Crystal	Symmetry	Case	Theory	Remark	Result
Hf2VS2Se3Te	Cm	-	r2SCAN+D3(BJ)	-	density 6.553 g cm⁻³; mean nearest-neighbour distance 2.545 Å; unit-cell parameter a 18.55 Å; cell parameter along the b axis 3.495 Å; c 6.866 Å; β (conventional cell) 107.7 degrees
B20 RuSi	-	-3% biaxial strain in the (111) plane	DFT-r2SCAN	-	E(ε) − E(0) 36.97 meV atom⁻¹; half-trace of the in-plane stress tensor (compression negative) -15.52 GPa
BaNi3Li2	P6/mmm	on the lattice of BaNi3Zn2	DFT-HSE06	-	theoretical bandgap energy 0.00 eV
Sc3InAl2N6	P-3m1	-	DFT-r2SCAN	-	density 5.083 g cm⁻³; mean nearest-neighbour distance 2.170 Å; unit-cell parameter a 3.113 Å; c 15.09 Å; avg. NN distance at the In site (6 neighbors) 2.275 Å
paramontroseite VO2	-	+1.2% biaxial strain in the (010) plane	DFT-r2SCAN	-	DOS near EF (about ±0.4 eV) 0.419 states/eV per atom; spin polarisation near the Fermi level 99.95 %; largest local magnetic moment (spin contribution) 0.930 μB; E(ε) − E(0) 1.731 meV atom⁻¹; half-trace of the in-plane stress tensor (compression negative) 2.184 GPa
MgZn4Se3Te2	R3m	-2% biaxial strain in the (0001) plane	RS-DDH+SOC	-	theoretical bandgap energy 1.26 eV
Rb2KTlBr4	P2/m	-	DFT-r2SCAN	-	unit-cell parameter a 8.299 Å; cell parameter along the b axis 4.798 Å; c 8.324 Å; density 3.899 g cm⁻³; mean nearest-neighbour distance 3.364 Å; β (conventional cell) 109.4 degrees
Ca2Pd3As	R-3m	-	optB88-vdW	-	DOS near EF (about ±0.2 eV) 0.438 states/eV per atom
Zr2TiNiSi4	Pm	-	rMS-RPBEl	doubtful: it includes the strain energy of another functional's geometry	formation enthalpy -0.60 eV atom⁻¹
Ni6FeSb	Cmmm	-	DFT-r2SCAN	-	density 9.354 g cm⁻³; mean nearest-neighbour distance 2.501 Å; unit-cell parameter a 5.119 Å; cell parameter along the b axis 7.113 Å; c 5.166 Å; avg. NN distance at the Fe site (12 neighbors) 2.533 Å
Na2PbI4	Cmmm	-2.4% biaxial strain in the (001) plane	DFT-HSE06	-	theoretical bandgap energy 3.40 eV
Co3Al2Ge2	Immm	+1% biaxial strain in the (100) plane	DFT-r2SCAN	-	unit-cell parameter a 3.836 Å; cell parameter along the b axis 4.033 Å; c 11.62 Å; density 6.946 g cm⁻³; mean nearest-neighbour distance 2.380 Å; shortest center-to-vertex distance in the Al coordination polyhedron 2.430 Å
ZrZnGe2	P4/nmm	-	DFT-HSE06	-	lowest zone-centre optic mode frequency (negative when imaginary) 91.05 cm^-1
Zr2S	P63/mmc	-	HSE12	-	average volume per atom 20.1 Å3/atom
BSe	R-3m	-0.8% biaxial strain in the (0001) plane	rev-vdW-DF2	without LO-TO splitting	highest-frequency Γ mode without LO–TO splitting 1030 cm^-1
BaAs2Bi	C2/m	-	DFT-PBEsol	-	B0 32 GPa
KBeP	P-6m2	-	PET-MAD-S 1.6+D3(BJ) (machine-learned potential)	-	elastic modulus C44 20.62 GPa; isotropic Poisson ratio (VRH) 0.201; longitudinal sound speed in the polycrystalline material 6.768 km s⁻¹; aggregate shear-wave velocity VS 4.140 km s⁻¹; Debye temperature (elastic) 499.1 K
NbPt	Amm2	+1% uniaxial strain along [001], other dimensions held	DFT-r2SCAN	without LO-TO splitting	highest-frequency Γ mode without LO–TO splitting 206 cm^-1
TaIr4Al5	P4/mmm	-	DFT-PBEsol	-	elastic modulus C33 308.3 GPa; elastic modulus C44 141.2 GPa; isotropic Poisson ratio (VRH) 0.271; longitudinal sound speed in the polycrystalline material 5.440 km s⁻¹; aggregate shear-wave velocity VS 3.048 km s⁻¹; Debye temperature (elastic) 419.5 K
KNaCd2Bi2	P4mm	-	r2SCAN+SOC	-	average volume per atom 32.0 Å3/atom
Li3BiS4	I-42m	-	r2SCAN+SOC	-	formation enthalpy -0.84 eV atom⁻¹
MnCo5Pt2	I4/mmm	-	DFT-PBEsol	-	formation enthalpy -0.04 eV atom⁻¹
CaMgAuAl	Cmc21	-	PET-OMat-S (machine-learned potential)	-	Hill shear modulus 28.36 GPa; Young's modulus (Voigt–Reuss–Hill average) 72.37 GPa; isotropic Poisson ratio (VRH) 0.276; longitudinal sound speed in the polycrystalline material 4.123 km s⁻¹; aggregate shear-wave velocity VS 2.293 km s⁻¹; Debye temperature (elastic) 270.5 K
CsRb3Tl2In2Te4	Pm	-	DFT-HSE06	-	average electron effective mass 0.41 m0
NiAuTe	F-43m	-	WC	-	lowest zone-centre optic mode frequency (negative when imaginary) 99.11 cm^-1
Cu2SnS2Se	Cmc21	-	DFT-PBEsol	-	formation enthalpy -0.33 eV atom⁻¹
Zr3Ti3Ge2As	P-62m	-1% biaxial strain in the (0001) plane	DFT-r2SCAN	without LO-TO splitting	highest-frequency Γ mode without LO–TO splitting 322 cm^-1
RbInF2Cl2	P4/mmm	-	RS-DDH	-	strong-absorption edge at α = 10 × 10⁴ cm⁻¹ 7.693 eV; reflectance at 589 nm 4.135 %; RI at 589 nm 1.510; extinction coefficient k at 589 nm 0.000; RI at 193 nm 1.653; extinction coefficient k at 193 nm 0.000
Pb2Sn2HgS5	Cm	-0.75% biaxial strain in the (010) plane	r2SCAN+rVV10	-	theoretical minimum vertical band gap 0.643 eV
RbCu3SSe	P3m1	-	PET-OMAD-S (machine-learned potential)	-	Hill shear modulus 10.10 GPa; Young's modulus (Voigt–Reuss–Hill average) 25.34 GPa; elastic modulus C11 42.32 GPa; elastic modulus C12 14.07 GPa; elastic modulus C13 11.98 GPa; elastic modulus C33 15.56 GPa
Ca2In2I3Cl3	Cm	-	GW (G₀W₀@HSE06)	-	theoretical bandgap energy 4.66 eV
HgBr2	P3m1	on the lattice of CdBr2	r2SCAN+rVV10	-	mean nearest-neighbour distance 2.812 Å; avg. NN distance at the Hg site (6 neighbors) 2.812 Å